{"compound": "intermetallic Ti4Mo3", "system": "film with its surfaces parallel to the (10-11) planes, roughly 11 Å in thickness, corresponding to a {433} face of the cubic parent", "method": "HSEsol", "computed VBM–CBM gap [eV]": 0.00}
{"compound": "intermetallic TaMo", "space_group": "I4/mmm", "system": "(110) face, thickness t = 8.0 Å", "method": "HSE06", "computed VBM–CBM gap [eV]": 0.00}
{"compound": "intermetallic Zr3Fe4In", "space_group": "C2/m", "method": "HSE06", "computed VBM–CBM gap [eV]": 0.00}
{"compound": "BaPdS2 (barium palladium sulfide)", "system": "film with its surfaces parallel to the (110) planes, approximately 11 Å thick, with Sr on the outermost Ba sites", "method": "HSE06", "computed VBM–CBM gap [eV]": 1.59}
{"compound": "intermetallic RuCo2Ni", "space_group": "R3m", "method": "HSE06", "computed VBM–CBM gap [eV]": 0.00}
{"compound": "Pt4Cu", "space_group": "I4/m", "system": "(110) surface, 8.6 Å film", "method": "HSE06", "computed VBM–CBM gap [eV]": 0.00}
{"compound": "intermetallic Ba3Ag4Sn2", "space_group": "C2/m", "system": "(001) face, thickness t = 9.3 Å", "method": "MS-PBEl", "computed VBM–CBM gap [eV]": 0.00}
{"compound": "C1 Cs1 N1 Se1", "space_group": "Pnma", "system": "(100) face, thickness t = 4.0 Å", "method": "HSEsol", "computed VBM–CBM gap [eV]": 4.82}
{"compound": "intermetallic Ag4Al3", "space_group": "Immm", "system": "(100) face, thickness t = 4.6 Å", "method": "HSE03", "computed VBM–CBM gap [eV]": 0.00}
{"compound": "intermetallic Ti8Zn", "space_group": "I4/mmm", "system": "(001) face, thickness t = 3.9 Å", "method": "HSE06", "computed VBM–CBM gap [eV]": 0.26}
{"compound": "Cr2CoB2 (chromium cobalt boride)", "space_group": "P4/mbm", "system": "(101) face, thickness t = 9.1 Å", "method": "HISS", "computed VBM–CBM gap [eV]": 0.00}
{"compound": "intermetallic CaAg2Zn2", "space_group": "I4/mmm", "system": "(100) face, thickness t = 4.2 Å", "method": "HSE06", "computed VBM–CBM gap [eV]": 0.00}
{"compound": "Ag5Al", "space_group": "Cmmm", "method": "PBEsol", "computed VBM–CBM gap [eV]": 0.00}
{"compound": "Mg4Mo3WN8 (magnesium molybdenum tungsten nitride)", "space_group": "Imm2", "method": "PBEsol", "computed VBM–CBM gap [eV]": 0.67}
{"compound": "As1 Ca1 Ga1 O1", "space_group": "P6_3mc", "method": "HISS", "computed VBM–CBM gap [eV]": 2.75}
{"compound": "intermetallic TiMo", "space_group": "Pmmn", "method": "HSE06", "computed VBM–CBM gap [eV]": 0.00}